Computed values

TiO2/GeO2 superlattice (rutile phase, (110) stacking), 3 and 1 cation planes in turn, stress-free, space group Pmmm, the ideal rutile cell's axes a ≤ b, single domain at 0 K and fixed strain; r2SCAN+rVV10 with PBEsol's Born charges and ε∞ (remark: this method missed its lab check; undoped rutile TiO2 comes out much too soft); lowest principal static dielectric constant: 49.4; intermediate principal value of the static permittivity tensor: 98.6; largest eigenvalue of the static dielectric tensor: 215
perovskite-phase SrHfO3 with 1 magnesium and 2 niobium co-substituted for hafnium in every 8 formula units, lowest arrangement found, stress-free, space group P-1, pseudocubic axes a ≤ b ≤ c, single domain at 0 K and fixed strain; r2SCAN+rVV10 with PBEsol's Born charges and ε∞ (remark: this method missed its lab check); lowest principal static dielectric constant: 30.6; intermediate principal value of the static permittivity tensor: 32.4; largest eigenvalue of the static dielectric tensor: 42.5
SrHfO3 (perovskite, 8 f.u. cell, 1 Mg in place of Sr), stress-free, space group Pm, pseudocubic axes a ≤ b ≤ c, single domain at 0 K and fixed strain; LDA (remark: the same calculation in r2SCAN+rVV10 missed its lab check); lowest principal static dielectric constant: 22.9; intermediate principal value of the static permittivity tensor: 25.8; largest eigenvalue of the static dielectric tensor: 27.8
CaTiO3 (perovskite, 8 f.u. cell, 1 Si in place of Ti), stress-free, space group P-1, pseudocubic axes a ≤ b ≤ c, single domain at 0 K and fixed strain; r2SCAN+rVV10 with PBEsol's Born charges and ε∞ (remark: this method missed its lab check; functionals disagree over twofold along one direction; r2SCAN+rVV10 overestimates undoped CaTiO3's permittivity); lowest principal static dielectric constant: 154; intermediate principal value of the static permittivity tensor: 171; largest eigenvalue of the static dielectric tensor: 209
rutile TiO2 with 4 O replaced by F and 1 titanium vacancy in a supercell of 8 formula units, lowest arrangement found, stress-free, space group C2/m, the ideal rutile cell's axes a ≤ b, single domain at 0 K and fixed strain; r2SCAN+rVV10 with PBEsol's Born charges and ε∞ (remark: this method missed its lab check; undoped rutile TiO2 comes out much too soft); lowest principal static dielectric constant: 49.2; intermediate principal value of the static permittivity tensor: 59.7; largest eigenvalue of the static dielectric tensor: 117
Ruddlesden-Popper phase Sr5Ti4O13, (001) film at +2% biaxial strain, space group Cmc21, the ideal Ruddlesden-Popper cell's axes a ≤ b, single domain at 0 K and fixed strain; PBEsol (remark: the same calculation in r2SCAN+rVV10 missed its lab check; the cell is polar, so this may be a frozen ferroelectric's response); lowest principal static dielectric constant: 36.3; intermediate principal value of the static permittivity tensor: 57.5; largest eigenvalue of the static dielectric tensor: 94.3
perovskite NaTaO3, (001) film at -3% biaxial strain, space group Pna21, pseudocubic axes a ≤ b, single domain at 0 K and fixed strain; PBEsol (remark: the same calculation in r2SCAN+rVV10 missed its lab check; the cell is polar, so this may be a frozen ferroelectric's response; the soft mode is very sensitive to the pseudopotentials); lowest principal static dielectric constant: 53.3; intermediate principal value of the static permittivity tensor: 57.0; largest eigenvalue of the static dielectric tensor: 92.1
SrTiO3 (perovskite, 8 f.u. cell, 1 Cd in place of Sr), stress-free, space group C2, pseudocubic axes a ≤ b ≤ c, single domain at 0 K and fixed strain; PBEsol (remark: the same calculation in r2SCAN+rVV10 missed its lab check; a very soft mode makes the permittivity uncertain along one axis; functionals disagree on whether it's polar; the cell is polar, so this may be a frozen ferroelectric's response; omits the quantum motion that keeps real SrTiO3 non-polar); lowest principal static dielectric constant: 130; intermediate principal value of the static permittivity tensor: 239; largest eigenvalue of the static dielectric tensor: 620
anatase TiO2 with 2 Y for Ti and 1 W for Ti in 8 formula units, lowest arrangement found, stress-free, space group P1, the ideal anatase cell's axes a ≤ b, single domain at 0 K and fixed strain; PBEsol (remark: the same calculation in r2SCAN+rVV10 missed its lab check; the anatase cell is partly reconstructed; functionals disagree over twofold along one direction; the cell is polar, so this may be a frozen ferroelectric's response); lowest principal static dielectric constant: 16.7; intermediate principal value of the static permittivity tensor: 33.5; largest eigenvalue of the static dielectric tensor: 41.0
perovskite CaTiO3 with 2 La for Ca and 2 Sc for Ti in 8 formula units, one quasi-random cell, stress-free, space group P1, pseudocubic axes a ≤ b ≤ c, single domain at 0 K and fixed strain; LDA (remark: the same calculation in r2SCAN+rVV10 missed its lab check; the perovskite cell's tilts and polarity may come from its cation order; a very soft mode makes the permittivity uncertain along one axis; functionals disagree on how polar it is; the cell is polar, so this may be a frozen ferroelectric's response; r2SCAN+rVV10 overestimates undoped CaTiO3's permittivity); lowest principal static dielectric constant: 65.3; intermediate principal value of the static permittivity tensor: 114; largest eigenvalue of the static dielectric tensor: 630
rutile TiO2 with 1 Ca_Ti and 2 H_i per 8-f.u. cell, lowest arrangement found, stress-free, space group Cm, the ideal rutile cell's axes a ≤ b, single domain at 0 K and fixed strain; r2SCAN+rVV10 with PBEsol's Born charges and ε∞ (remark: this method missed its lab check; undoped rutile TiO2 comes out much too soft); lowest principal static dielectric constant: 27.8; intermediate principal value of the static permittivity tensor: 47.0; largest eigenvalue of the static dielectric tensor: 101
rutile TiO2 with 1 Y_Ti and 1 H_i per 8-f.u. cell, lowest arrangement found, stress-free, space group P1, the ideal rutile cell's axes a ≤ b, single domain at 0 K and fixed strain; PBEsol (remark: the same calculation in r2SCAN+rVV10 missed its lab check; the cell is polar, so this may be a frozen ferroelectric's response; undoped rutile TiO2 comes out much too soft); lowest principal static dielectric constant: 27.9; intermediate principal value of the static permittivity tensor: 74.1; largest eigenvalue of the static dielectric tensor: 103
TiO2 crystallized in the anatase phase, (112) film at -1% biaxial strain, space group C2/c, the ideal anatase cell's axes a ≤ b, single domain at 0 K and fixed strain; r2SCAN+rVV10 with PBEsol's Born charges and ε∞ (remark: this method missed its lab check); lowest principal static dielectric constant: 26.9; intermediate principal value of the static permittivity tensor: 53.5; largest eigenvalue of the static dielectric tensor: 57.2
perovskite CaTiO3 with 1 Sc for Ti and 1 Ta for Ti in 8 formula units, lowest arrangement found, stress-free, space group P1, pseudocubic axes a ≤ b ≤ c, single domain at 0 K and fixed strain; PBEsol (remark: the same calculation in r2SCAN+rVV10 missed its lab check; the cell is polar, so this may be a frozen ferroelectric's response; r2SCAN+rVV10 overestimates undoped CaTiO3's permittivity); lowest principal static dielectric constant: 95.4; intermediate principal value of the static permittivity tensor: 188; largest eigenvalue of the static dielectric tensor: 291
rutile TiO2, (101) film strained 25% of the way to the lattice of RuO2, space group P21/c, the ideal rutile cell's axes, single domain at 0 K and fixed strain; PBEsol (remark: the same calculation in r2SCAN+rVV10 missed its lab check; functionals disagree over twofold along one direction; its symmetry isn't settled; undoped rutile TiO2 comes out much too soft); lowest principal static dielectric constant: 333; intermediate principal value of the static permittivity tensor: 397; largest eigenvalue of the static dielectric tensor: 1040
Ba-substituted anatase TiO2 with 1 Ba on the Ti sublattice and 1 vacancy on the O sublattice per 12 f.u., lowest arrangement found, stress-free, space group P1, the ideal anatase cell's axes a ≤ b, single domain at 0 K and fixed strain; LDA (remark: the same calculation in r2SCAN+rVV10 missed its lab check; the anatase cell is partly reconstructed; the cell is polar, so this may be a frozen ferroelectric's response); lowest principal static dielectric constant: 26.3; intermediate principal value of the static permittivity tensor: 39.1; largest eigenvalue of the static dielectric tensor: 41.1